baddeleyite (ZrO2), Ag(Zr), charge +2, spin 1/2, about C1 symmetry, nucleus: O with 4 Zr at 2.16 to 2.28 Å, 2.54 Å from the atom with the most spin / DFT-HSE06 (remark: a lower, rearranged state exists) / ¹⁷O A_iso -6.46 MHz / A_dip(¹⁷O) (A∥ = A_iso + 2A_dip) -5.04 MHz / CQ(¹⁷O) -0.61 MHz / η_EFG 0.70 / atomic spin population (Voronoi partitioning) 0.026 electrons / s-projected spin magnetization within the atom's PAW sphere 0.001 electrons
the transition state of the gas-phase ligand exchange CrO2Cl2 + SiH2Cl2 → CrH(O)2Cl + SiHCl3, singlet path / ωB97X-D3(BJ) / r_Cr–Cl (breaking bond) 2.34 Å / MBO of the breaking Cr–Cl bond 0.68 / r_Si–H (breaking bond) 1.62 Å / MBO of the breaking Si–H bond 0.43 / forming Cr–H bond length 1.66 Å / Mayer bond order of the forming Cr-H bond 0.45
H/Si0.5Ge0.5(100)-(2×1) with two H per dimer, one on each atom, O atom (in C4H10AlO; bonded to C and Al) of the adsorbed product of the step Si-H* + AlMe2(OiPr) → Si-AlMe(OiPr)* + CH4, at a coverage of 0.82/nm² / HSE06 ΔSCF on r2SCAN+rVV10 geometries (remark: its lab check passed, but had no case like this; one random arrangement of the alloy; the product may have lower forms) / O 1s binding energy (referenced to the vacuum level of the adsorbate-free surface, calibrated to one measured line) 535.68 eV
AB-type thermal ALD of CoSi2 on Co/Si-terminated CoSi2(110) (A = Co(iPr-dad)2, B = SiH2Cl2), doses: 10 Pa for 2 s then 100 Pa for 10 s, with 5 s purges, iPr-dad: 1,4-diisopropyl-1,4-diazabutadiene / a mean-field microkinetic model on optB88-vdW//rev-vdW-DF2 (worse than guessing on published processes) (remark: this model missed its lab check; the model has no sink for the precursor's carbon, so any that stays limits growth; some by-products' volatility is assumed; saturation is unsure, as dense layers rebuild the surface; no growth of CoSi2, with solid C favoured; that may be false, as this functional puts deposition too far uphill) / net per-cycle Co growth at 200 °C 0.00 atoms/nm² / net per-cycle Si growth at 200 °C 0.00 atoms/nm²